According to HSE06 (VASP, on relaxed structures, arrangements: 3, test path: True), B migration along the Si⁰–Si²⁺–O path at the Si(001)/SiO2 interface (model B, entry 20, Si–Si bond length 2.36 Å, Si–O–Si bond angle 142°) has a final-state energy relative to the initial state of the hop of -0.551 eV and a migration barrier height ΔEm of 1.16 eV.
At the r²SCAN level, the O-doped Cu Σ5(210) GB (interstitial site 1 + loose-site substitution + tight-site vacancy) shows an E_seg per defect of -1.22 eV, a grain boundary energy of -1.77 J/m2, an excess free volume of 1.63 Å and a grain boundary specific resistivity of 3.611 fΩ m².
At the PET-MAD (a learned potential) level, a Σ3 twist (110) grain boundary in Mo with O in hole 1 and O in hole 2 and O for its roomy atom shows an E_seg per defect of -2.37 eV and an excess free volume of 1.10 Å.
According to r²SCAN, B for Ge in plane 3 (site 5, with 2 Ge and 2 Si as neighbours) at a contact of amorphous Ti0.50(Si,Ge)0.50 on Si0.5Ge0.5, wide sample 7 has a dopant-induced volume change of -12.5 Å³, an energy remaining after the dopant is removed of 0.00099 eV and an unrecovered volume change after removing the dopant (magnitude) of 0.24 Å³.
According to r2SCAN (CP2K, on a learned potential's structure), a Rh Σ3(111) grain boundary with vacancies at both the loose site and the tight site (3-fold supercell) has a grain boundary specific resistivity of 0.6829 fΩ m².
According to PET-MAD (a learned potential), S hopping along O-Si⁴⁺-O in amorphous SiO2, model A (around 28: Si-O-Si 126° and 147°) has a final-state energy relative to the initial state of the hop of -0.174 eV and a migration barrier height ΔEm of 2.49 eV.
According to PET-MAD (a learned potential), oxygen adsorbed on Nb(110) strained by +2% has an O adatom adsorption energy (1/4 ML) of -5.91 eV, a differential O adsorption energy from 1/4 to 1/2 ML of -5.76 eV, a ΔE_ads(O, 1/2 → 1 ML) of -5.24 eV and a wavenumber of the perpendicular mode of adsorbed O at 1/4 ML of 475 cm⁻¹.
According to PET-MAD (a learned potential, unrelaxed), the boron impurity in a cavity of the amorphous Ti0.50Si0.50 overlayer at its contact with the silicon substrate (site 3, neighbouring 1 Ti and 5 Si, sample 11) has a segregation energy E_seg from the bulk of -0.623 eV.
According to PET-MAD (a learned potential), the Rh Σ5(210) grain boundary with H at interstitial site 1 has an E_seg per defect of -0.278 eV, a grain boundary energy of 1.09 J/m2 and an excess free volume of 0.442 Å.
According to PET-MAD (a learned potential), a Σ5(310) grain boundary in Mo with P in hole 1 and F for its roomy atom has an E_seg per defect of -2.39 eV, a grain boundary energy of -3.22 J/m2 and an excess free volume of 1.86 Å.
According to r2SCAN (CP2K, on a learned potential's structure), a (10-13) grain boundary in Ru, second form, with S for its roomy atom and C for its tight atom has a grain boundary specific resistivity of 0.735 fΩ m².
At the r²SCAN level, the S-doped Ru (11-24) GB (interstitial site 3) shows an E_seg per defect of -2.72 eV, a grain boundary energy of 0.593 J/m2, an excess free volume of 0.686 Å and a grain boundary specific resistivity of 0.8583 fΩ m².
According to r2SCAN (our DFT code, on a learned potential's structure), the Cu Σ17(410) GB with S substituted for Cu at the loose site has a grain boundary specific resistivity of 0.7585 fΩ m².
According to HSE06 (PySCF), the insertion of BCl into H3Si-GeH3 has an insertion barrier height of 30.48 kJ/mol, a reaction energy ΔE of -229.20 kJ/mol and a singlet–triplet gap of the inserting species of 203.46 kJ/mol.
According to PET-MAD (a learned potential), oxygen adsorbed on Cr(110) strained by +1% (remark: unreliable for Cr and the heavier lanthanides) has an O adatom adsorption energy (1/4 ML) of -5.62 eV, a differential O adsorption energy from 1/4 to 1/2 ML of -4.75 eV, a ΔE_ads(O, 1/2 → 1 ML) of -4.03 eV and a wavenumber of the perpendicular mode of adsorbed O at 1/4 ML of 522 cm⁻¹.
According to r2SCAN (VASP, relaxed), Al for Si in plane 4 (site 1, with 4 Si as neighbours) at a contact of amorphous Mo0.33Si0.67 on Si, sample 1 has a segregation energy E_seg from the bulk of -0.406 eV, a change in electron Schottky barrier height of 0.594 eV and a dopant-induced volume change of 1.62 Å³.